Calculated properties

| formula | space group | system | functional | remark | result |
|---|---|---|---|---|---|
| 4H-SiC | P63mc | Cl on C's site next to interstitial N, in its lowest form at each charge | HSE06 hybrid DFT | its two charges lie on unlike sites or axes; one charge would lose its carrier to a band; not checked against measurements | acceptor ionization energy (0/−) 3.43 eV; pressure dependence of the (0/-1) level above EV, d(ET − EV)/dP 6 meV/GPa; pressure coefficient of EC − ε(0/-1) -3 meV/GPa |
| beta-Si3N4 | P63/m, #176 | phosphorus on the silicon site paired with a nitrogen monovacancy, N site with 3 Si ligands, mean bond length 1.74 Å, net spin moment 0 μB when the charge is 0 and 1 μB when it is -1 | DD-r²SCAN | one charge is never the lowest (negative U) | acceptor ionization energy (0/−) 4.84 eV; (0/−) thermodynamic transition level below the conduction band edge 2.11 eV |
| Al8SbAs7 | F-43m | O on As's site, an ordered alloy, on the 24g site with 4 Al neighbours at a mean 2.47 Å | G0W0 from r²SCAN + r²SCAN relaxation energies | not converged with the cell's size; not checked against measurements | (+/−) thermodynamic transition level above the valence band edge 1.13 eV |
| cubic ordered In0.25Al0.75As | P-43m, #215 | phosphorus interstitial, ordered alloy | r²SCAN with HSE06 band edges | a lower state may be missing | (+/−) thermodynamic transition level above the valence band edge 1.22 eV; (+/−) thermodynamic transition level below the conduction band edge 0.93 eV |
| Si adatom on a freestanding 1T-phase SnS2 monolayer | - | - | dielectric-dependent range-separated hybrid r²SCAN | at one charge the adatom has sunk in, nearly as a split interstitial; the same atoms are lower as another defect; such values missed their lab check | (2+/+) thermodynamic transition level above the valence band edge 1.65 eV; (2+/+) thermodynamic transition level below the conduction band edge 1.94 eV; vacuum-referenced (+2/+1) charge transition level -6.38 eV; (+/0) thermodynamic transition level above the valence band edge 2.38 eV; donor ionization energy (+/0) 1.21 eV; vacuum-referenced (+1/0) charge transition level -5.65 eV |
| orthorhombic HfO2 | Pca21, #29 | phosphorus interstitial | r²SCAN with HSE06 band edges | a lower state may be missing; the guest may have taken a host atom's site; the host's gap may be too narrow | (−/3−) thermodynamic transition level above the valence band edge 4.02 eV; (−/3−) thermodynamic transition level below the conduction band edge 2.06 eV |
| tetragonal rutile SnO2 | - | platinum on the tin site, most favourable atomic arrangement for each defect charge | r2SCAN meta-GGA | not checked against measurements | (+/0) thermodynamic transition level above the valence band edge 0.33 eV; pressure dependence of the (+1/0) level above EV, d(ET − EV)/dP 6 meV/GPa; pressure coefficient of EC − ε(+1/0) 47 meV/GPa |
| α-As2Se3 | - | platinum interstitial | G0W0 from r²SCAN + r²SCAN+rVV10 relaxation energies | a lower state may be missing; spin-orbit coupling matters here, and is left out; less sure for a partly filled d or f shell; not converged with the cell's size; not checked against measurements | (2+/0) thermodynamic transition level above the valence band edge 0.79 eV; (0/2−) thermodynamic transition level above the valence band edge 1.79 eV |